Computed values

Calculations on silicon carbide in Pbca, orthorhombic (start: r²SCAN, carriers: holes) with G0W0@r2SCAN yield a G0W0 hole effective mass along the lightest direction of 0.58 m_0, a m$_h$* (G0W0, heaviest direction) of 2.80 m_0, an assured valence-band density of states effective mass in the G0W0 approximation of 1.57 m_0, a G0W0 Fermi surface complexity factor for holes of 1.6 and an assured hole complexity factor (G0W0) of 1.6.